First-principles data

DFT-PBE predicts that In$_{\mathrm{Si}}$ in willemite-II Si$_3$N$_4$ (site fraction 1/12) (remark: doubtful) has a substitutional energy of 4.70 eV.
In experiments on GaP (F-43m), the electron affinity is 4 eV (300 K). DFT-PBEsol gives hexagonal GaP (11$\bar{2}$0) (film 3.8 angstroms in thickness) an E$_{vac}$ − E$_{CBM}$ of 3.89 eV.
r2SCAN+D3(BJ) gives Hg$_3$AsSe$_3$SI (space group P6$_3$mc) (remark: doubtful) a hole conductivity effective mass (directional harmonic mean) of 1.268 m_e.
DFT-PBEsol gives In$_3$Al$_2$PAs$_4$ (11$\bar{2}$0) (space group R3m) (film 4.2 angstroms in thickness) (remark: doubtful: it includes the strain energy of another functional's geometry) a surface formation energy of 0.54 J m-2.